Simulation summary

Ba,W-codoped polar orthorhombic ZrO$_2$ (Pca2₁) with 3.12% Ba and 3.12% W on the cation sites, unstressed, disorder represented by a single Zr$_{30}$BaWO$_{64}$ quasirandom cell / r2SCAN / orientationally averaged static dielectric constant, clamped cell: 29.7 / ε$_{11}$^S (static, a = long axis): 23.5 / static dielectric tensor component ε$_{22}$ at constant strain: 32.7 / static dielectric constant along the polar c axis at fixed strain: 32.7
tetragonal (P42/nmc) Hf$_{0.5}$Zr$_{0.5}$O$_2$:Al,H with Al at a cation-site fraction of 3.12% and H at an anion-site fraction of 1.56%, unstressed, disorder represented by a single Zr$_{16}$Hf$_{15}$AlO$_{63}$H quasirandom cell / HSE06 (remark: the same calculation in r2SCAN+rVV10 missed its lab check; the tetragonal cell is distorted, and is tetragonal only on average; the cell is held, and may deform if free; functionals disagree widely) / orientationally averaged static dielectric constant, clamped cell: 30.0 / lowest eigenvalue of the clamped static dielectric tensor: 18.1 / intermediate principal static dielectric constant (strain-clamped): 35.1 / largest principal static dielectric constant at fixed strain: 36.8
monoclinic (P21/c) Hf0.5Zr0.5O2 with Ca on 3.12% of the cation sites and W on 3.12% of the cation sites, stress-free, one quasi-random Hf15Zr15CaWO64 cell / r²SCAN+rVV10 / orientationally averaged static dielectric constant, clamped cell: 19.1 / lowest eigenvalue of the clamped static dielectric tensor: 15.5 / intermediate principal static dielectric constant (strain-clamped): 20.1 / largest principal static dielectric constant at fixed strain: 21.7
lanthanum and gadolinium co-doped monoclinic Hf$_{0.5}$Zr$_{0.5}$O$_2$ (P21/c) on 6.25% and 6.25% of cation sites respectively, with 3.12% of O sites vacant for charge compensation, unstressed, disorder represented by a single Hf$_{14}$Zr$_{14}$La$_2$Gd$_2$O$_{62}$ quasirandom cell / r2SCAN / orientationally averaged static dielectric constant, clamped cell: 20.2 / lowest eigenvalue of the clamped static dielectric tensor: 17.2 / intermediate principal static dielectric constant (strain-clamped): 21.1 / largest principal static dielectric constant at fixed strain: 22.2